First-principles data

compound & method & remark & result \\
\hline
vanadium on W's site in free-standing monolayer WSe2 (2H) under 2% biaxial compression & dielectric-dependent range-separated hybrid r2SCAN & a charge is only barely stable & equilibrium charge state at midgap -1 e; upper end of the range of stable charges 1 e; most negative thermodynamically stable charge -1 e \\
Nb on W's site beside N on S's site in free-standing monolayer 2H-WS2 & r2SCAN+rVV10 & - & equilibrium charge state at midgap -1 e \\
Sc-for-Mo substitution in a freestanding 2H-phase MoS$_{2}$ monolayer & r2SCAN+rVV10 & a further charge may be stable & equilibrium charge state at midgap -1 e \\
cobalt ad-atom on a single freestanding sheet of 2H-phase MoSe$_{2}$ & dielectric-dependent range-separated hybrid r2SCAN & - & equilibrium charge state at midgap 1 e; upper end of the range of stable charges 1 e; most negative thermodynamically stable charge 0.00 e \\
Si_BV_N centre in freestanding single-layer hexagonal BN & rev-vdW-DF2 & - & equilibrium charge state at midgap 0.00 e \\
Ru-for-Mo substitution in a freestanding 2H-phase MoTe$_{2}$ monolayer & r2SCAN+rVV10 & - & equilibrium charge state at midgap 0.00 e \\